Compound  System  Method  Result
product complex for the gas-phase ligand-exchange reaction MoO2(C2H5)Cl + Zn(C2H5)2 → MoO2(C2H5)2 + Zn(C2H5)Cl  in the singlet electronic state  ωB97X-V  Mo–Cl distance (bond broken in the reaction) 2.82 Å; Mayer bond order for the molybdenum–chlorine bond that undergoes cleavage in the reaction 0.41; Zn–C distance (bond broken in the reaction) 4.18 Å; Mayer bond order for the zinc–carbon bond that undergoes cleavage in the reaction 0.00; distance between the Mo and C atoms that become bonded in the reaction 2.10 Å; Mayer bond index of the Mo-C bond that the reaction creates 1.04
reactant complex of the gas-phase ligand exchange Mo((CH3)3CN)2Cl2 + SiH3N(CH3)2 → Mo((CH3)3CN)2(N(CH3)2)Cl + SiH3Cl  in the singlet electronic state  ωB97X-D3(BJ)  Mo–Cl distance (bond broken in the reaction) 2.37 Å; Mayer bond order for the molybdenum–chlorine bond that undergoes cleavage in the reaction 0.85; Si–N distance (bond broken in the reaction) 1.80 Å; Mayer bond order for the silicon–nitrogen bond that undergoes cleavage in the reaction 0.84; distance between the Mo and N atoms that become bonded in the reaction 2.40 Å; Mayer bond index of the Mo-N bond that the reaction creates 0.34